Simulation summary

compound; symmetry; case; functional; remark; result
Ge4Se3S; P-1; Ru on Ge's site, an ordered alloy, on the 2i site with 1 S + 2 Se neighbours at a mean 2.53 Å, with the pure elements as reservoirs; r²SCAN+rVV10 with HSE06 band edges; not checked against measurements; "formation energy with the Fermi level at midgap 0.61 eV; preferred defect charge q with the electron chemical potential at mid-gap 0.00 e"
hexagonal La2O3; -; Cu_La center, total magnetic moment 1 μB for q = +1 and 0 μB for q = 0; HISS + one-dimensional multiphonon theory with HSE06 coupling; "it has rearranged away from the named sites; the same atoms are lower as another defect; the host also self-traps holes; from an extrapolated curve; such values missed their lab check badly, and real capture can be far faster"; hole trapping cross-section at 300 K, direct multiphonon mechanism, trap charge 0 before capture 5.9e-15 cm²
H interstitial in amorphous In-W-O (In:W = 14:1); -; EF = E_CBM, μ = ½E(H2); DD-PBE0; "a learned potential made the glass; not checked against measurements; single trapped electrons weren't searched, and may be lower in hybrids; some of its traps are shallow in r2SCAN, and may ionise in a larger cell"; std. dev. of formation energy over sites, q = -1 0.38 eV
OsAl; Pm-3m; self-supporting film (orientation (110), thickness 0.85 nm), number of atomic layers N = 4; RPBE on rescaled r²SCAN geometries; not checked against measurements; "excess energy with respect to bulk at 0 K 0.448 eV/atom; effective surface energy γ_eff at 0 K (excess energy per nominal area) 2.21 J/m2"
a-In–Ga–Zn–O with cation ratio In:Ga:Zn = 2:1:3; -; "O atom (bonded to 1 In and 3 Zn; 3.72 Å from the defect) at interstitial H (charge +1; as a hydroxyl; nearest metals Zn at 2.4 Å, In at 2.5 Å, Zn at 2.7 Å, In at 2.7 Å and Ga at 3.0 Å)"; HSE06 on r²SCAN geometries; "such values missed their lab check; a learned potential made the glass; includes a lasting rearrangement of the glass"; C_Q (e²qQ/h) of ¹⁷O 3.34 MHz
a-In–Ga–Zn–O with cation ratio In:Ga:Zn = 2:3:1; -; O atom (neighbours Ga at 1.82 Å (which has 4 O), Ga at 1.84 Å (4 O), In at 2.25 Å (6 O)), defect-free quenched configuration #3, spectral broadening 1 eV, measured ZnO peak used as the energy calibration standard; r²SCAN with half a core hole; "not checked against measurements; a learned potential made the glass"; "σ_peak (O K-edge absorption, 1st of 3 peaks) 1.09 Mb; O K-edge absorption cross section at the 2nd of 3 peaks 1.08 Mb; O K-edge XANES intensity at the top of peak 3 of 3 (as a cross section) 1.07 Mb"
SiH2CH3 adsorbed on the Si-terminated (111) face of NiSi2 after preadsorption of 5.2 CH2CHCH2 species per nm²; -; surface cell area 1.15 nm²; r²SCAN+rVV10//rev-vdW-DF2; "the same calculation in rev-vdW-DF2 missed its lab check on clean surfaces; the surface itself rearranges; the layer has a lower arrangement that the search missed; the search may have missed a lower arrangement of the layer"; "formation energy w.r.t. CH4(g) + SiH4(g) + H2(g) -0.04 eV; adsorption energy penalty vs. the clean surface (positive = weaker binding) 0.54 eV"
reaction Co(iPr-dad)2* → Co(iPr-dad)* + iPr-dad* on Si-terminated CoSi2(111) precovered with 2.0 N(CH3)2 per nm²; -; 1.49 nm² cell, iPr-dad: 1,4-diisopropyl-1,4-diazabutadiene; RPBE//rev-vdW-DF2; "the barrier may be too high, as the path starts above the reactants' lowest state; DFT didn't follow the whole path; it binds differently on the clean surface"; ETS(covered) − ETS(clean), both relative to the gas phase 3.66 eV
hydroxylated rutile SnO2(110), 4.7 OH_t and 4.7 OH_b per nm²; -; "F atom (in F5W; bonded to W; accepting an H bond from O; one of 4 alike) of the adsorbed product of the step O-H* + WF6 → O-WF5* + HF, surface coverage 0.78 nm⁻²"; r²SCAN on r²SCAN+rVV10 geometries; the product may have lower forms; "Bader charge on F in the ground state -0.63 e; final-state partial charge on F from Bader analysis, including the charge of the core hole 0.04 e; screening electrons gained by the adsorbate with the core hole (Bader count, which overstates charge transfer) 0.18; max–min spread in initial-state F 1s chemical shifts among like atoms 0.46 eV"
free-standing (011) slab of polar orthorhombic (Pca21) ZrO2 with 8 cation layers; -; polar axis along c, 2 H2O adsorbed on each surface and 1 H⁺ transferred from the positive to the negative surface per 38 Å² cell; r²SCAN+rVV10; "not checked against measurements; the bare film is only metastable"; cumulative H2O adsorption energy per cell on the initially bare film (negative if energetically favoured) -7.315 eV
α-cristobalite SiO2(101) with 4.9 single silanols per nm²; -; "reaction Y-O-H* + SiH3(NiPr2) → Y-O-SiH3* + HNiPr2 (next cycle's ligand exchange; following O-H* + YCp3 → O-Y(C5H5)2* + CpH and then O-Y(C5H5)2* + H2O → O-Y(C5H5)(OH)* + CpH and then O-Y(C5H5)(OH)* + H2O → O-Y(OH)2* + CpH; the grafted Y is bonded to three O and one OH of the surface), 1.63 nm² cell"; transition-state theory on HSE06-D3(BJ)//r²SCAN+rVV10; "r2SCAN+rVV10 missed its lab check on barriers; a barrierless path may exist; a surface group had already gained or lost an atom, unlike in the equation; the reference surface relaxed to a lower form; the starting fragment isn't quite the equation's"; "log10 surface reaction rate constant (s⁻¹, from the adsorbed state, 100 °C) 7.0; log10 surface reaction rate constant (s⁻¹, from the adsorbed state, 200 °C) 8.3; log10 surface reaction rate constant (s⁻¹, from the adsorbed state, 300 °C) 9.1; log10 surface reaction rate constant (s⁻¹, from the adsorbed state, 400 °C) 9.7"
fluorinated wurtzite ZnO (10-10) surface with an F coverage of 11.9 nm⁻²; -; ligand transfer F* + Al(CH3)2(OCH3) → OCH3* + AlF(CH3)2, which hands OCH3 to a top Zn atom (originally bonded to 4 F and 1 O), 1.34 nm² surface cell; RPBE//r²SCAN+rVV10; "not checked against measurements; other bonds change too; the surface is metastable, as it has a lower form"; "net reaction energy including product desorption, relative to the separated reactants -0.44 eV; E(adsorbed products) − E(separated reactants) -1.05 eV; desorption energy of the volatile product 0.60 eV"
BN; F-43m; Cr on B's site, net spin 4 μB at charge -1 and 5 μB at charge -2; DD-r²SCAN; -; "generalised configuration coordinate offset ΔQ between the -1 and -2 charge states 0.47 amu^½ Å; largest atomic displacement between the -1 and -2 charge states 0.07 Å"
reaction IrCp(CO)2* → Ir(cyclo[CCHCHCHCH])(CO)2* + H* on Ir(111) precovered with 5.0 O per nm²; -; surface cell area 1.61 nm²; rev-vdW-DF2; "this method missed its lab check on clean surfaces' barriers; an adsorbate's ring lies on the surface, and has nearly left its metal"; activation barrier relative to the adsorbed reactant 0.58 eV
cleavage of the Si-H bond of SiH2(GeH3)-H (a cluster model of SiGe) by HF with H3O⁺ in aqueous solution; -; 3 additional explicit water molecules, 1 M preassociated etchant, direct pathway without adduct formation; ωB97M-V/C-PCM//B3LYP-D4; this method missed its lab check; "free energy of the pre-reaction complex with respect to the isolated reactants at 25 °C 44.7 kJ mol⁻¹; relative Gibbs free energy of the TS for Si–F formation, Si–H cleavage and 3 H transfers at 25 °C (separated reactants = 0) 111.2 kJ mol⁻¹; G_rel of the product complex (25 °C, reference: infinitely separated reactants) -40.2 kJ mol⁻¹"
gas-phase ligand exchange TaH3Cp2 + AlH3 → TaH4Cp + AlH2Cp; -; -; r²SCAN-D4//ωB97X-D3(BJ); not checked against measurements; heat of reaction ΔH at 298 K 178.1 kJ mol⁻¹
amorphous In-Ga-Zn oxide (In:Ga:Zn = 1:3:6); -; "O atom (bonded to 1 In and 3 Zn; 3.42 Å from the defect) at an O vacancy with one H 2.4 Å away (charge -1; as H on metal; the missing O was bonded to 2 In, 1 Ga and 1 Zn; the metals nearest to the vacant site are In at 1.7 Å, Ga at 1.9 Å, Zn at 2.3 Å, In at 2.6 Å and Zn at 3.4 Å)"; r2SCAN meta-GGA; "not checked against measurements; a learned potential made the glass; it may ionize in a larger cell; metals trap two of the electrons, and in HSE06 such forms are almost never as stable as charge +1; without the cell's charged background, about 0.2 eV higher per unit of positive charge; with the core hole its sign may differ"; "initial-state oxygen 1s core-electron binding energy minus its mean value in the film without defects -0.46 eV; initial-state O 1s core-level shift (CLS) from the same atom's binding energy in the pristine structure -0.27 eV"
P-AlS/PtS2 with GaSe-type AlS above PtS2, AbC AbbA stacking; -; stacking notation starts at the bottom, capitals mark anions, common in-plane lattice imposed on the layers; r²SCAN+rVV10; not checked against measurements; "vertical separation between the closest atomic planes of neighboring layers 3.102 Å; electrostatic potential jump from the vacuum below to the vacuum above 227.5 mV; rigid-layer shear (C) mode frequency 19.6 cm-1; layer-breathing phonon frequency with the layers treated as rigid 32.5 cm-1; sheet density of electrons donated by the lower layer to the upper layer -6.28 ×10¹² cm⁻²"
reaction Ni(iPr-amd)2* → Ni(iPr-amd)* + iPr-amd* on Al/Ni-terminated NiAl(110) precovered with 4.9 C2H5 per nm²; -; 1.64 nm² cell, iPr-amd: N,N'-diisopropylacetamidinate; rev-vdW-DF2; the barrier may be too high, as the path starts above the reactants' lowest state; "dTS(Ni-N), breaking bond 3.35 Å; rigid-slab imaginary frequency at the first-order saddle point, given as a positive number 33 cm-1; transition-state net Bader charge of the adsorbate -0.07 e; ZPE correction to Ea,fwd -0.10 eV"
substitutional fluorine impurity (F_O) in low-density (5.24 g cm⁻³) amorphous InGaZnO4; -; original O-site coordination: Ga, Zn and In at 1.91, 1.95 and 2.17 Å, respectively; HISS; "a learned potential made the glass; not checked against measurements; one site in one model"; Fermi level, counted upwards from the conduction band minimum, at which the ion takes two electrons and parts into a neutral O vacancy and a distant ion (charge +1) -0.05 eV
Ni2Al3; P-3m1; La on Ni's site, rich limits set by the pure elements or spontaneous vacancies, ignoring other compounds; RPBE on r²SCAN geometries; not checked against measurements; "solution energy of La under Ni-rich conditions, relative to bulk La 2.72 eV; solution energy of La under Al-rich conditions, relative to bulk La 1.23 eV"
Pbcn-phase HfO2 with Sc and P substituting 6.25% and 6.25% of the cations, respectively; -; cell and ions relaxed to zero stress, single Hf28Sc2P2O64 SQS cell; r²SCAN+rVV10; -; volume/cation 34.99 Å³
NbSi2; P6222; free-standing 1.1 nm thick (0001) film, 5 atomic layers, 300 K, current along [11-20]; RPBE on rescaled r²SCAN geometries; not checked against measurements; "Sharvin conductance per unit width 8.08 G₀/nm; conductance per unit cross-section in the ballistic limit 0.566 ×10¹⁵ S/m²; ratio of ballistic conductance per cross-sectional area to that of the bulk 1.60; electrical conductivity normalized to the bulk value for the same constant relaxation time 1.07"
polar orthorhombic HfO2; Pca2_1; La_Hf-Va_O pair, charge 0, spin 1/2, on the O site with 3 Hf at a mean 2.10 Å, about C1 symmetry, nucleus: Hf with 6 O at 2.03 to 2.21 Å, 3.57 Å from the atom with the most spin; DD-PBE0 on HSE06 geometries; "hardly checked against measurements for such a metal; the electron may be partly the host's own; the orbital term is left out, and may be large; the isotropic part lacks core polarization"; "¹⁷⁷Hf isotropic hyperfine parameter a_iso 72.4 MHz; axial part (A∥ − A_iso)/2 of the ¹⁷⁷Hf hyperfine tensor 9.67 MHz"